compound, system, method, remark, result
amorphous indium gallium zinc oxide with an atomic ratio of In:Ga:Zn = 2:1:1, "O atom (bonded to 4 In; 2.62 Å from the defect) at an O vacancy (charge +2; the missing O was bonded to 3 In and 1 Zn; nearest metals In at 2.2 Å, In at 2.6 Å, Zn at 2.7 Å, In at 2.7 Å and In at 3.3 Å)", HSE06 on r2SCAN geometries, such values missed their lab check; a learned potential made the glass; includes a lasting rearrangement of the glass, ¹⁷O quadrupole coupling C_Q (eQV_zz/h) 3.14 MHz
InGaZnO4 in a low-density amorphous state at 4.75 g/cm³, "O atom (bonded to 2 In and 1 Ga; 2.65 Å from the defect) at an O vacancy (charge +2; the missing O was bonded to 1 In, 1 Ga and 1 Zn; nearest metals In at 2.3 Å, Zn at 2.4 Å, Ga at 2.7 Å, Zn at 2.9 Å and Zn at 3.5 Å)", DFT (r2SCAN), "such values missed their lab check; a learned potential made the glass; includes a lasting rearrangement of the glass; the sign means little, as η is near 1", ¹⁷O quadrupole coupling C_Q (eQV_zz/h) -3.67 MHz; electric-field-gradient (EFG) asymmetry η 0.94
amorphous In-Ga-Zn oxide (In:Ga:Zn = 1:1:4), "O atom (bonded to 1 In, 1 Ga and 1 Zn; 3.70 Å from the defect) at an O vacancy holding two H (charge 0; as two H on metals; the missing O was bonded to 1 Ga and 2 Zn; nearest metals Zn at 1.8 Å, Zn at 1.9 Å, Ga at 2.4 Å, Zn at 3.3 Å and Ga at 3.3 Å)", HSE06 on r2SCAN geometries, such values missed their lab check; a learned potential made the glass, ¹⁷O quadrupole coupling C_Q (eQV_zz/h) 5.28 MHz
amorphous indium gallium zinc oxide with an atomic ratio of In:Ga:Zn = 2:1:2, "O atom (neighbours Ga at 1.86 Å (which has 4 O), Zn at 1.95 Å (4 O), Zn at 2.07 Å (2 O), In at 2.43 Å (6 O); 3.3 Å from the defect) at an O vacancy holding one H (charge -1; as H on metal; the missing O was bonded to 2 In and 2 Zn; nearest metals In at 2.2 Å, In at 2.2 Å, Zn at 2.5 Å, Zn at 2.9 Å and Zn at 3.0 Å)", HSE06 on r2SCAN geometries, "such values missed their lab check; a learned potential made the glass; it may ionize in a larger cell; metals trap two of the electrons, and in HSE06 such forms are almost never as stable as charge +1; includes a lasting rearrangement of the glass; the sign means little, as η is near 1", ¹⁷O quadrupole coupling C_Q (eQV_zz/h) -1.92 MHz; electric-field-gradient (EFG) asymmetry η 0.87
amorphous In-Ga-Zn oxide (In:Ga:Zn = 1:3:2), "O atom (of a hydroxyl; neighbours Zn at 1.99 Å (which has 5 O), Zn at 2.01 Å (4 O); H at 0.969 Å; 0.97 Å from the defect) at interstitial H (charge -1; as a hydroxyl; nearest metals Zn at 2.4 Å, Zn at 2.5 Å, Zn at 2.8 Å, In at 2.9 Å and Ga at 2.9 Å)", LAK on r2SCAN geometries, "such values missed their lab check; a learned potential made the glass; metals trap two of the electrons, and in HSE06 such forms are almost never as stable as charge +1", ¹⁷O quadrupole coupling C_Q (eQV_zz/h) -6.83 MHz; electric-field-gradient (EFG) asymmetry η 0.26
amorphous In-Zn oxide (In:Zn = 1:2), "O atom (bonded to 3 In and 1 Zn; to 2 In and 1 Zn without the defect; 2.90 Å from the defect) at an O vacancy (charge 0; the missing O was bonded to 2 In and 2 Zn; nearest metals In at 2.0 Å, Zn at 2.0 Å, Zn at 2.1 Å, In at 2.4 Å and Zn at 3.4 Å)", LAK on r2SCAN geometries, such values missed their lab check; a learned potential made the glass; it may ionize in a larger cell, ¹⁷O quadrupole coupling C_Q (eQV_zz/h) 3.34 MHz
amorphous In-Zn-O with In:Zn = 1:1, "O atom (bonded to 2 In and 2 Zn; 2.57 Å from the defect) at an O vacancy holding one H (charge -1; as H on metal; the missing O was bonded to 1 In and 3 Zn; nearest metals Zn at 1.8 Å, Zn at 2.1 Å, In at 2.2 Å, Zn at 2.4 Å and Zn at 3.3 Å)", LAK on r2SCAN geometries, "such values missed their lab check; a learned potential made the glass; it may ionize in a larger cell; metals trap two of the electrons, and in HSE06 such forms are almost never as stable as charge +1", ¹⁷O quadrupole coupling C_Q (eQV_zz/h) 1.68 MHz
amorphous Ga-Zn-O with Ga:Zn = 1:5, "O atom (bonded to 5 Zn at 1.92 to 2.31 Å), quenched, defect-free, sample ID 2", LAK on r2SCAN geometries, such values missed their lab check; a learned potential made the glass, ¹⁷O quadrupole coupling C_Q (eQV_zz/h) -1.60 MHz
amorphous In-Zn-O with In:Zn = 1:5, "O atom (bonded to 4 Zn; 2.69 Å from the defect) at an O vacancy (charge 0; the missing O was bonded to 4 Zn; nearest metals Zn at 1.7 Å, Zn at 1.9 Å, Zn at 2.1 Å, Zn at 2.8 Å and Zn at 2.9 Å)", HSE06 on r2SCAN geometries, such values missed their lab check; a learned potential made the glass; it may ionize in a larger cell, ¹⁷O quadrupole coupling C_Q (eQV_zz/h) -1.83 MHz
amorphous indium gallium zinc oxide with an atomic ratio of In:Ga:Zn = 10:1:1, "O atom (bonded to 3 In; 3.64 Å from the defect) at an O vacancy (charge 0; the missing O was bonded to 4 In; nearest metals In at 2.0 Å, In at 2.0 Å, In at 2.5 Å, In at 3.0 Å and Zn at 3.4 Å)", HSE06 on r2SCAN geometries, such values missed their lab check; a learned potential made the glass; it may ionize in a larger cell, ¹⁷O quadrupole coupling C_Q (eQV_zz/h) 5.00 MHz
amorphous indium gallium zinc oxide with an atomic ratio of In:Ga:Zn = 2:2:1, "O atom (bonded to 2 Ga and 1 Zn at 1.80 to 2.01 Å), quenched, defect-free, sample ID 4", HSE06 on r2SCAN geometries, "such values missed their lab check; a learned potential made the glass; the sign means little, as η is near 1", ¹⁷O quadrupole coupling C_Q (eQV_zz/h) 3.78 MHz
amorphous In-Ga-Zn oxide (In:Ga:Zn = 4:2:3), "O atom (bonded to 3 In; to 4 In without the defect; 2.87 Å from the defect) at an O vacancy (charge +2; the missing O was bonded to 2 In and 2 Zn; nearest metals In at 2.2 Å, Zn at 2.3 Å, Zn at 2.4 Å, In at 2.5 Å and In at 3.4 Å)", DFT (r2SCAN), such values missed their lab check; a learned potential made the glass, ¹⁷O quadrupole coupling C_Q (eQV_zz/h) 4.12 MHz; electric-field-gradient (EFG) asymmetry η 0.50
amorphous indium gallium zinc oxide with an atomic ratio of In:Ga:Zn = 1:2:1, "O atom (bonded to 2 In and 2 Ga; 2.84 Å from the defect) at interstitial H (charge -1; as H on metal; nearest metals Zn at 1.6 Å, In at 2.2 Å, Ga at 2.2 Å, Ga at 3.3 Å and Zn at 3.6 Å)", LAK on r2SCAN geometries, such values missed their lab check; a learned potential made the glass; usually not the lowest form at this charge; includes a lasting rearrangement of the glass, ¹⁷O quadrupole coupling C_Q (eQV_zz/h) 3.99 MHz
amorphous In-Zn oxide (In:Zn = 2:1), "O atom (bonded to 4 In; 3.04 Å from the defect) at an O vacancy holding one H (charge +1; as H on metal; the missing O was bonded to 4 In; nearest metals In at 2.1 Å, In at 2.2 Å, In at 2.6 Å, In at 3.0 Å and In at 3.5 Å)", LAK on r2SCAN geometries, such values missed their lab check; a learned potential made the glass, ¹⁷O quadrupole coupling C_Q (eQV_zz/h) -2.12 MHz
amorphous indium gallium zinc oxide with an atomic ratio of In:Ga:Zn = 2:1:3, "O atom (bonded to 1 In, 1 Ga and 2 Zn at 1.86 to 2.24 Å), quenched, defect-free, sample ID 2", r2SCAN with semicore states, such values missed their lab check; a learned potential made the glass, ¹⁷O quadrupole coupling C_Q (eQV_zz/h) -2.44 MHz
amorphous indium gallium zinc oxide with an atomic ratio of In:Ga:Zn = 1:1:2, "O atom (bonded to 1 In, 1 Ga and 2 Zn; 3.03 Å from the defect) at an O vacancy holding two H (charge 0; as two H on metals; the missing O was bonded to 3 In and 1 Zn; nearest metals In at 2.1 Å, Zn at 2.3 Å, In at 2.5 Å, In at 2.6 Å and Zn at 3.4 Å)", DFT (r2SCAN), such values missed their lab check; a learned potential made the glass; includes a lasting rearrangement of the glass, ¹⁷O quadrupole coupling C_Q (eQV_zz/h) -3.08 MHz; electric-field-gradient (EFG) asymmetry η 0.48
amorphous indium gallium zinc oxide with an atomic ratio of In:Ga:Zn = 3:1:1, "O atom (bonded to 3 In and 1 Ga; 3.16 Å from the defect) at an O vacancy (charge +2; the missing O was bonded to 2 In and 1 Ga; nearest metals Ga at 1.9 Å, In at 2.2 Å, In at 2.2 Å, In at 3.4 Å and In at 3.8 Å)", HSE06 on r2SCAN geometries, such values missed their lab check; a learned potential made the glass; includes a lasting rearrangement of the glass, ¹⁷O quadrupole coupling C_Q (eQV_zz/h) -1.61 MHz
amorphous In-Ga-Zn oxide (In:Ga:Zn = 3:1:2), "O atom (bonded to 3 In and 1 Zn at 1.98 to 2.17 Å), defect-free, quenched sample 5", DFT (r2SCAN), such values missed their lab check; a learned potential made the glass, ¹⁷O quadrupole coupling C_Q (eQV_zz/h) 1.13 MHz; electric-field-gradient (EFG) asymmetry η 0.62
amorphous In-Ga-Zn oxide (In:Ga:Zn = 3:2:1), "O atom (bonded to 1 In, 1 Ga and 2 Zn; 3.61 Å from the defect) at interstitial H (charge -1; as H on metal; nearest metals Zn at 1.8 Å, In at 1.9 Å, Ga at 2.9 Å, Zn at 3.1 Å and In at 3.1 Å)", LAK on r2SCAN geometries, such values missed their lab check; a learned potential made the glass; usually not the lowest form at this charge, ¹⁷O quadrupole coupling C_Q (eQV_zz/h) -2.04 MHz
amorphous In-Zn-O with In:Zn = 1:3, "O atom (bonded to 2 In and 2 Zn; to 3 In and 1 Zn without the defect; 2.17 Å from the defect) at an O vacancy holding one H (charge -1; as H on metal; the missing O was bonded to 3 In and 1 Zn; nearest metals In at 1.7 Å, Zn at 2.0 Å, Zn at 2.2 Å, Zn at 2.7 Å and Zn at 3.0 Å)", DFT (r2SCAN), "such values missed their lab check; a learned potential made the glass; it may ionize in a larger cell; metals trap two of the electrons, and in HSE06 such forms are almost never as stable as charge +1", ¹⁷O quadrupole coupling C_Q (eQV_zz/h) 3.85 MHz; electric-field-gradient (EFG) asymmetry η 0.18
a-In2O3, "O atom (bonded to 3 In; 3.09 Å from the defect) at an O vacancy (charge 0; the missing O was bonded to 3 In; nearest metals In at 1.9 Å, In at 2.4 Å, In at 3.1 Å, In at 3.7 Å and In at 3.8 Å)", DFT (r2SCAN), such values missed their lab check; a learned potential made the glass; the structure isn't a minimum in HSE06; it may ionize in a larger cell; includes a lasting rearrangement of the glass, ¹⁷O quadrupole coupling C_Q (eQV_zz/h) -4.54 MHz; electric-field-gradient (EFG) asymmetry η 0.77
amorphous indium gallium zinc oxide with an atomic ratio of In:Ga:Zn = 4:1:1, "O atom (bonded to 3 In and 1 Zn; 3.56 Å from the defect) at an O vacancy holding one H (charge -1; as H on metal; the missing O was bonded to 2 In, 1 Ga and 1 Zn; nearest metals Zn at 1.8 Å, In at 1.8 Å, Zn at 2.5 Å, In at 2.7 Å and In at 3.5 Å)", LAK on r2SCAN geometries, "such values missed their lab check; a learned potential made the glass; it may ionize in a larger cell; metals trap two of the electrons, and in HSE06 such forms are almost never as stable as charge +1", ¹⁷O quadrupole coupling C_Q (eQV_zz/h) 2.76 MHz
amorphous indium gallium zinc oxide with an atomic ratio of In:Ga:Zn = 1:3:6, "O atom (bonded to 1 Ga and 2 Zn; 2.73 Å from the defect) at an O vacancy (charge 0; the missing O was bonded to 2 Ga and 1 Zn; nearest metals Ga at 1.3 Å, Ga at 1.7 Å, Zn at 2.3 Å, Ga at 3.1 Å and Zn at 3.1 Å)", LAK on r2SCAN geometries, such values missed their lab check; a learned potential made the glass, ¹⁷O quadrupole coupling C_Q (eQV_zz/h) 5.28 MHz
amorphous indium gallium zinc oxide with an atomic ratio of In:Ga:Zn = 2:3:1, "O atom (bonded to 2 Ga and 1 Zn; 3.97 Å from the defect) at interstitial H (charge +1; as a hydroxyl; nearest metals Ga at 2.4 Å, Ga at 2.5 Å, Ga at 2.8 Å, Ga at 2.8 Å and In at 3.2 Å)", LAK on r2SCAN geometries, such values missed their lab check; a learned potential made the glass, ¹⁷O quadrupole coupling C_Q (eQV_zz/h) 3.51 MHz
amorphous Ga-Zn-O with Ga:Zn = 5:1, "O atom (bonded to 2 Ga and 1 Zn at 1.86 to 1.95 Å), quenched, defect-free, sample ID 1", LAK on r2SCAN geometries, such values missed their lab check; a learned potential made the glass, ¹⁷O quadrupole coupling C_Q (eQV_zz/h) 4.21 MHz